Task: estimate the DFT (LDA) result for monoclinic GeCl₃F₃Si [No. 12] (at 2 GPa).
Answer: calculated direct band gap 4.665 eV

Task: estimate the TM result for Hg3Be5S7Se [P3m1] (+0.8% biaxial strain in the (10-10) plane).
Answer: calculated direct band gap 0.484 eV

Task: estimate the DFT-HSE06 result for CaBi2GeO6 [R3] (on the lattice of CaBi2NbO6).
Answer: calculated direct band gap 3.768 eV and median of the optical transition energies 7.065 eV

Q: What does DFT-r2SCAN give for orthorhombic Hf₂LaKO₆ [No. 38]?
A: The calculated direct band gap is 4.330 eV.